Calculated properties

When *N2O → *NO + *N on PF3*-precovered Rh(111), 3.0 PF3* nm⁻² (1.01 nm² cell) is calculated with r2SCAN+rVV10//rev-vdW-DF2 (remark: the same calculation in rev-vdW-DF2 missed its lab check on clean surfaces' barriers; the saddle is mainly another motion than the bond's breaking; the slab's lower magnetic state isn't used), the activation barrier from the adsorbed reactant is 0.21 eV, the reverse activation barrier from the separately adsorbed products is 2.34 eV, the energy of the transition state relative to the gas-phase reactant is -0.43 eV and the energy of the transition state less that on the clean surface, both relative to the gas is 0.20 eV.

We ran PBEsol on HSE06 geometries on the lithium-titanium pair (Li_i–Ti_Hf) in monoclinic HfO2 (P21/c) (charge -1, spin 1, about C1 symmetry, nucleus: Hf with 7 O at 2.06 to 2.25 Å, 3.53 Å from the atom with the most spin) (remark: hardly checked against measurements for such a metal; the isotropic part lacks core polarization) and found that its isotropic ¹⁷⁷Hf hyperfine coupling a is 5.02 MHz and its axial ¹⁷⁷Hf hyperfine coupling b (A∥ = a + 2b) is -0.12 MHz.

We ran r2SCAN on an O atom (bonded to 2 Ga and 1 Zn; 3.42 Å from the defect) at an O vacancy with one H 2.2 Å away (charge -1; as H on metal; the missing O was bonded to 3 Ga; the metals nearest to the vacant site are Ga at 1.6 Å, Ga at 1.6 Å, Ga at 2.5 Å, Ga at 3.2 Å and Ga at 3.3 Å) in amorphous 1:3:2 indium-gallium-zinc oxide (remark: not checked against measurements; a learned potential made the glass; metals trap two of the electrons, and in HSE06 such forms are almost never as stable as charge +1; without the cell's charged background, about 0.2 eV higher per unit of positive charge; with the core hole its sign may differ) and found that its initial-state O 1s binding-energy shift (relative to its element's mean in the defect-free film) is -0.04 eV and its initial-state O 1s binding-energy shift (relative to the same atom without the defect) is -0.17 eV.

When HCOOH* → CHOH* + O* on Mo(321) precovered with 5.4 I/nm² (1.11 nm² cell) is calculated with harmonic transition-state theory on rev-vdW-DF2 (remark: this method missed its lab check on clean surfaces' barriers; the layer rearranges into a higher form than its reference, and a lower one may exist; any barrier to entering the layer is left out), the log10 of the reaction probability per collision from the gas (300 °C, if the layer doesn't block it) is -2.1.

We ran r2SCAN+rVV10 on the reaction Al-N + CH3OH → Al-OCH3 + H-N of one molecule with one Al-N bond in AlN (amorphous) (at one 1.9 Å bond picked for a low transition state, with the attacked Al bonded to 4 N, and the leaving N to 5 Al at angles of 85°, 96°, 104° and 133° to the bond) (remark: a learned potential made the glass; other bonds change too; the attacked bond doesn't fully break) and found that its zero-point correction to the reaction energy (from the free gas and the empty glass) is 0.13 eV.

When the reaction 2 MoCl5(g) + 5/2 N2H4(g) → Mo2N(s) + 2 N2(g) + 10 HCl(g) is calculated with r2SCAN+rVV10//rev-vdW-DF2 (remark: this method missed its lab check, putting depositions too far uphill), the electronic reaction energy is 0.28 eV, the reaction free energy with each gas at 1 bar (200 °C) is -5.54 eV, the reaction free energy with each gas at 1 bar (300 °C) is -6.50 eV and the reaction free energy with each gas at 1 bar (400 °C) is -7.48 eV.

When ε-TaN(10-11), N termination, with H in a subsurface interstitial site (1.2 H atoms/nm², most stable site 2.15 to 4.3 Å deep) is calculated with RPBE on rescaled rev-vdW-DF2 geometries (remark: the same calculation in rev-vdW-DF2 missed its lab check on pure metals), the absorption energy (H taken from gaseous ½ H2, negative if exothermic) is 0.75 eV and the energy relative to H on the surface is 1.55 eV.

We ran DD-r2SCAN + one-dimensional multiphonon theory with HSE06 coupling on interstitial gallium in zinc-blende GaP (F-43m) (net spin 0 μB at charge +3 and 1 μB at charge +2) (remark: other routes probably dominate; such values missed their lab check badly, and real capture can be far faster) and found that its direct multiphonon capture cross-section at 300 K (hole capture at charge +2) is 4.4e-22 cm².

When a surface O atom (bonded to 3 Ru, and to Al of the adsorbate; 0.1 Å above the adsorbate-free surface's top heavy atom) beside intact adsorbed AlMeCl2 on Ru(0001)-p(2×2)-O (θ = 1/4, hcp sites) (coverage 0.99 per nm²) is calculated with r2SCAN+rVV10, the shortest bond length O-Ru is 2.07 Å, the longest bond length O-Ru is 2.19 Å and the bond length O-Al (to the adsorbate) is 1.77 Å.

When the reaction O-SiH2(NHtBu)* + MeOH → O-SiH2(OMe)* + tBuNH2 (co-reactant's ligand exchange; following O-H* + SiH2(NHtBu)2 → O-SiH2(NHtBu)* + tBuNH2; the grafted Si is bonded to one O of the surface) on hydroxylated α-cristobalite SiO2(101) (single silanols, 4.9 OH/nm²) (1.63 nm² cell) is calculated with RPBE//r2SCAN+rVV10 (remark: r2SCAN+rVV10 missed its lab check on barriers; a higher saddle may lie on the way; the by-product is still bonded; the saddle covers only part of the step), the reverse barrier (from the adsorbed products) is 0.21 eV.

When the reaction Ir(CH2CHCH2)(CH2CCH2)* → Ir(CH2CHCH2)* + CH2CCH2* on Si-terminated IrSi(011) (axes b < a < c) precovered with 15.3 Si per nm² (1.57 nm² cell) is calculated with harmonic transition-state theory on RPBE//rev-vdW-DF2 (remark: the surface itself rearranges; an adsorbed state may be short-lived; the saddle has no imaginary mode on a rigid slab; the layer is metastable; the saddle is mainly another motion than the bond's breaking), the log10 of the backward rate constant in s⁻¹ (300 °C, per site at unit coverages) is -6.0.

When the gas-phase ligand exchange YCl3 + Zn(C2H5)2 → Y(C2H5)Cl2 + Zn(C2H5)Cl is calculated with collision-limit rate theory on CCSD(T)//ωB97X-D3(BJ) (remark: not checked against measurements; no saddle was found, and the real rate may be far lower), the log10 of an upper bound on the rate constant in cm³ molecule⁻¹ s⁻¹ (100 °C, high-pressure limit) is -18.2, the log10 of an upper bound on the rate constant in cm³ molecule⁻¹ s⁻¹ (200 °C, high-pressure limit) is -16.2, the log10 of an upper bound on the rate constant in cm³ molecule⁻¹ s⁻¹ (300 °C, high-pressure limit) is -14.9 and the log10 of an upper bound on the rate constant in cm³ molecule⁻¹ s⁻¹ (400 °C, high-pressure limit) is -14.0.